DFT results

When the (201) surface of Li2RuNbO6 (space group Pc) is calculated with r2SCAN (remark: may be polar), the surface energy is 1.30 J/m². We ran r2SCAN on a (1 0 -1)-oriented K10MgSc8GeS20 surface (space group P2) and found that its surface energy is 0.35 J/m².